Computed values

Crystal, Space group, Method, Remark, Compression modulus [GPa]
Pb2Sb2O4ICl, Amm2, hybrid DFT (HSE06), -, 34
TlLi2AsSe2S2, "Fmm2, no. 42", SevenNet-0 (machine-learned potential), doubtful: it relaxed to a cell whose proportions differ from the given one's by over 8%, 20
AgMgRbTe2, "I-4m2, no. 119", DFT (PBEsol), -, 23
Cu2Ba3O5, "Immm, no. 71", MACE-MPA-0 (machine-learned potential), -, 87
CuMo3, "Pm-3n, no. 223", DFT (r2SCAN), -, 252
Pt3Co2, "I4/mmm, no. 139", DFT (PBEsol), -, 260
ZnCu2SiS3Se, "Ama2, no. 40", SevenNet-0 (machine-learned potential), -, 70
NiCs2BrCl5, "I4mm, no. 107", DFT (LDA), -, 19
CrV5, "Cmmm, no. 65", DFT (PBEsol), -, 209
Ni3Fe2Hf, "Imm2, no. 44", DFT (r2SCAN), -, 178
OsRu2Zn3F18, "P3, no. 143", SevenNet-0 (machine-learned potential), -, 19
Ga2SrTe4, "Cccm, no. 66", MACE-MPA-0 (machine-learned potential), -, 25